Calculated properties

SevenNet-0 (machine-learned potential) gives intermetallic AgCu4In [#216] an isotropic shear modulus μ (Hill approximation) of 27.46 GPa, an E_VRH of 76.39 GPa, an elastic constant C11 of 146.2 GPa, an elastic constant C12 of 102.0 GPa, an elastic constant C44 of 31.72 GPa and a Voigt-Reuss-Hill Poisson ratio ν_VRH of 0.391.

PET-OMAD-S (machine-learned potential) predicts that intermetallic Ir2AuZn3 [#123] has an isotropic shear modulus μ (Hill approximation) of 63.24 GPa, an E_VRH of 170.3 GPa, an elastic constant C11 of 222.3 GPa, an elastic constant C12 of 169.8 GPa, an elastic constant C13 of 154.9 GPa and an elastic constant C33 of 261.7 GPa.

MACE-MPA-0 (machine-learned potential) gives YLuH4 (yttrium lutetium hydride) [#123] (superlattice with 1/1 periodicity) an isotropic shear modulus μ (Hill approximation) of 63.80 GPa, an E_VRH of 156.6 GPa, a Voigt-Reuss-Hill Poisson ratio ν_VRH of 0.227, a polycrystalline longitudinal elastic wave velocity vl of 5.216 km/s, a vt (polycrystal) of 3.099 km/s and an elastic-constant Debye temperature TD of 457.2 K.

PET-MAD-S 1.6 (machine-learned potential) predicts that intermetallic Al8Ga [#139] has an isotropic shear modulus μ (Hill approximation) of 25.48 GPa, an E_VRH of 68.91 GPa, an elastic constant C11 of 115.1 GPa, an elastic constant C12 of 54.47 GPa, an elastic constant C13 of 64.25 GPa and an elastic constant C33 of 103.6 GPa.